Q: What does r²SCAN give for an O atom (bonded to 2 In, 1 Ga and 1 Zn; to 2 In and 1 Zn without the defect; 2.64 Å from the defect) at an O vacancy with one H 2.9 Å away (charge -1; as H on metal; the missing O was bonded to 2 Ga and 1 Zn; the metals nearest to the vacant site are In at 2.1 Å, In at 2.1 Å, Zn at 2.2 Å, Zn at 3.3 Å and Ga at 3.4 Å) in amorphous In-Ga-Zn oxide (In:Ga:Zn = 2:1:2) (remark: such values missed their lab check; a learned potential made the glass; it may ionize in a larger cell; metals trap two of the electrons, and in HSE06 such forms are almost never as stable as charge +1; includes a lasting rearrangement of the glass)?
A: The C_Q(¹⁷O) is -2.20 MHz and the quadrupolar asymmetry parameter ηQ is 0.86.

Q: What does r²SCAN give for an O atom (bonded to 4 Zn; 3.61 Å from the defect) at an O vacancy holding two H (charge 0; as two H on metals; the missing O was bonded to 1 Ga and 3 Zn; nearest metals Ga at 1.6 Å, Zn at 2.1 Å, Zn at 2.2 Å, Zn at 3.0 Å and Zn at 3.5 Å) in amorphous Ga-Zn oxide (Ga:Zn = 1:5) (remark: such values missed their lab check; a learned potential made the glass; includes a lasting rearrangement of the glass; the sign means little, as η is near 1)?
A: The C_Q(¹⁷O) is -1.54 MHz and the quadrupolar asymmetry parameter ηQ is 0.98.